Computed values

RPBE//rev-vdW-DF2 run on Co(CH2CHCH2)(CO)3 on Co(0001) (remark: the same calculation in rev-vdW-DF2 missed its lab check) finished: adsorption energy E_ads (negative = bound) = -0.18 eV, ΔE_form (ref. Co(s), CH4(g), H2O(g), H2(g)) = 9.44 eV
ωB97M-V//ωB97X-D3(BJ) run on AsH3 neutral loss (AlCl3(AsH3)⁻ → AlCl3⁻, gas phase) (remark: not checked against measurements) finished: dissociation energy at 0 K = 0.21 eV
LAK on r2SCAN geometries run on a-InGaZnO (In:Ga:Zn = 1:3:2), O atom (bonded to 1 Ga and 2 Zn at 1.82 to 2.07 Å), sample 4, generated by quenching, no defect introduced (remark: such values missed their lab check; a learned potential made the glass) finished: oxygen-17 quadrupolar coupling C_Q = -2.71 MHz
r2SCAN-D4/SMD//B3LYP-D4 run on NH3-mediated Si–O bond hydrolysis in Si(OH)F2–OSiH3 (SiO2 cluster model) in water, 3 extra explicit H2O, [etchant] = 1 M, associative alternative to the lowest pathway found (remark: this method missed its lab check) finished: free energy of activation ΔG_act (25 °C, max. rise from reactants or any prior minimum) = 59.7 kJ/mol